First-principles data

Crystal, Case, Method, Remark, Quadrupole coupling C_Q of ¹⁷O [MHz]
amorphous InGaZnO4 with a low mass density of 5.53 g cm⁻³, "O atom (bonded to 1 In, 1 Ga and 2 Zn; to 1 In and 2 Ga without the defect; 2.90 Å from the defect) at interstitial H (charge -1; as a hydroxyl; nearest metals Zn at 2.4 Å, Ga at 2.5 Å, In at 2.5 Å, In at 2.8 Å and Ga at 3.2 Å)", HSE06 on r²SCAN geometries, "such values missed their lab check; a learned potential made the glass; metals trap two of the electrons, and in HSE06 such forms are almost never as stable as charge +1; includes a lasting rearrangement of the glass; the sign means little, as η is near 1", -2.33